First-principles data

wurtzite AlN (space group P63mc), Be on Al's site next to Ca on Al's site, charge -1, spin 1/2, about C1 symmetry, nucleus: N with 1 Be at 1.79 Å, 2 Al at 1.90 to 1.92 Å and 1 Ca at 2.21 Å, with the most spin
functional: DFT-HSE06
principal ¹⁴N hyperfine value (smallest in size): -7.59 MHz
principal ¹⁴N hyperfine value (middle in size): -7.67 MHz
principal ¹⁴N hyperfine value (largest in size): 99.5 MHz
core-polarization part of the isotropic ¹⁴N hyperfine coupling: -35.5 MHz